First-principles data

crystal	case	theory	remark	result
OH-covered a-SiO2 with 4.1 OH nm⁻²	reaction O-H* + SiMe3(OEt) → O-SiMe3* + EtOH (first ligand exchange), slab model with a 1.45 nm² lateral cell	RPBE//r2SCAN+rVV10	r2SCAN+rVV10 missed its lab check on barriers; one patch of a glass that a learned potential made	activation barrier (from the adsorbed state) 1.69 eV; transition-state energy (relative to the separated reactants) 1.55 eV; reverse barrier (from the adsorbed products) 1.69 eV
clean Si(001)-2×1	reaction BH3(g) → BH2* + H* (dissociative adsorption) at facing atoms of two dimer rows (bare Si and bare Si), 2.36 nm² cell	r2SCAN+rVV10	this method missed its lab check on barriers; the path was followed in a higher electronic state	activation barrier (from the adsorbed state) 0.60 eV; transition-state energy (relative to the separated reactants) -0.75 eV; reverse barrier 1.83 eV